Simulation summary

Crystal  Space group  System  Method  Remark  Result
alpha-Al₂O₃  -  sodium dopant on an aluminum site, lowest-energy configuration for each charge state  HSEsol  not checked against measurements  charge-state -1 relaxation volume, Fermi level pinned to the valence band edge 9.0 Å³; relaxation volume ΔV_rel of the -1 charge state, Fermi energy at the conduction band edge 1.0 Å³
InGaZnO4  P2/m  Zn on In's site, Ga and Zn ordered in rows, charge 0, spin 1/2, on the In site with 6 O at a mean 2.19 Å, about C2h symmetry, nucleus: Zn with 4 O at 1.97 to 2.00 Å, 2.0 Å from the atom with the most spin, mean of 4 alike  PBEsol on HSE06 geometries  -  ⁶⁷Zn quadrupolar coupling constant CQ 6.46 MHz; ∫(ρ↑ − ρ↓) dV over the atom's Voronoi cell 0.016 electrons
surface reaction CCCHCHCCHO* + O* ⟶ CCCHCHCCO* + OH* on the Mo(111) slab  -  -  optB88-vdW//rev-vdW-DF2  the same calculation in rev-vdW-DF2 missed its lab check  ETS − EIS, with the reactants adsorbed separately as the initial state 1.18 eV
quartz (SiO₂)  P3₂21, trigonal  silicon monovacancy adjacent to a fluorine dopant on an oxygen site, charge -3, atom: Si with 1 F at 1.58 Å and 3 O at 1.61 to 1.63 Å, 1.6 Å from the defect  r²SCAN ΔSCF  such values missed their lab check; an unsure alignment; the frozen core may make Si's shifts 10 to 20% too large  Si 2p core-level binding energy shift from the defect-free crystal -1.41 eV; initial-state component of the silicon 2p XPS chemical shift, referenced to the defect-free host -1.52 eV
hcp-Ru STGB (20-21)[1-210] with Ti solute  -  Γ = 1/0.72 atoms/nm²  RPBE  the same calculation in r2SCAN missed its lab check  min E_seg vs. substitutional solute in bulk Ru (E_seg < 0: segregation favored) -0.48 eV
amorphous HfO₂ with 6.7×10¹⁴ OH/cm²  -  ZrCl4 adsorbed, slab cell with a surface area of 1.19 nm²  r²SCAN+rVV10  not checked against measurements; includes a surface proton's move; one patch of a glass that a learned potential made  ΔE_ads for the molecularly adsorbed state (negative = stable) -2.75 eV
silicon (100) surface, 2×1 dimer reconstruction, with one hydrogen atom on each dimer atom  -  reaction Si-H* + MoOF4 → Si-F* + MoHOF3, slab cell with a surface area of 1.18 nm²  r²SCAN+rVV10  -  Si-F distance of the bond formed in the reaction, in the product geometry 1.61 angstrom
bare W(110)  -  etch step HCl(g) → Cl (on 3 W) + H (on 3 W) (HCl breaking its H-Cl bond), 1.13 nm² cell  rev-vdW-DF2//r²SCAN+rVV10  not checked against measurements  reaction energy ΔEr from the isolated reactants to the product -2.68 eV
hydrolysis of the Ge-H bond of Ge(SiH₃)₂(OH)-H (SiGe cluster model) in water  -  3 additional explicit water molecules, pure water, direct pathway without an adduct  ωB97M-V/SMD//B3LYP-D4  this method missed its lab check  ΔEel(separated reactants → reactant complex) -31.5 kJ/mol; electronic energy of the transition state relative to the separated reactants (Ge-O forms, Ge-H breaks and 2 H transfers) 132.4 kJ/mol; product complex (PC) electronic energy relative to infinitely separated reactants -21.1 kJ/mol
slab of Si₀.₅Ge₀.₅(100)-(2×1) with one Cl at each end of every surface dimer  -  recoil ejection of SiCl from the surface, whole SiCl group kicked along the outward surface normal, 3 Si–Ge bonds to the surface, group's Si atom 2.03 Å below the topmost atom, 1.22 nm² cell, 0 K  DFT-r2SCAN  -  mean length of its Si-Ge bonds to the surface (before the kick) 2.41 Å; Si-Cl bond length within the group (before the kick) 2.04 Å; total Bader charge of the group before recoil 0.29 e
H/Ge(001)-(2×1), H-covered everywhere but the reaction site  -  reaction Ge2H6(g) → GeH3* + GeH3* (dissociative adsorption; GeH3 goes to the Sn atom and GeH3 to the Ge atom) at the two atoms of one dimer (bare Ge and bare Sn), lateral cell area of 2.56 nm²  r²SCAN+rVV10  this method missed its lab check on barriers; a lower path may exist  activation barrier relative to the adsorbed state 1.15 eV; ETS − E(separated reactants) 0.58 eV; ΔE‡_overall, largest rise from any state to a subsequent one 1.15 eV
one indium atom on an unsupported InSe monolayer with one selenium vacancy on the upper side  -  -  rev-vdW-DF2 on r²SCAN+rVV10 geometries  not checked against measurements  out-of-plane diffusion barrier across the sheet from the top side, from the landing site 1.54 eV; bottom-to-top penetration barrier (Eb) from the as-landed adsorbed state 1.66 eV
gaseous Ni(dmamp)2  -  dmamp: 1-dimethylamino-2-methyl-2-propoxo  r²SCAN-D4//PBE0-D3(BJ)  a ground state's spin is unsure; the program warned about an electronic state  singlet–triplet gap, E(triplet) − E(singlet) 24.3 kJ/mol
an isolated pair of neutral Cl and Mo atoms  -  lowest electronic state found, spin-unrestricted  scalar-relativistic r²SCAN  -  net number of unpaired electrons at 1.2 Å 1; net number of unpaired electrons at 1.3 Å 1; net number of unpaired electrons at 1.4 Å 5; net number of unpaired electrons at 1.5 Å 5; net number of unpaired electrons at 1.6 Å 5; net number of unpaired electrons at 1.8 Å 5
beta-Si₃N₄  -  interstitial carbon atom, lowest-energy state along the hop path  DFT-r2SCAN  not checked against measurements  charge-state -2 relaxation volume, Fermi level pinned to the valence band edge 9.3 Å³; relaxation volume ΔV_rel of the -2 charge state, Fermi energy at the conduction band edge 4.7 Å³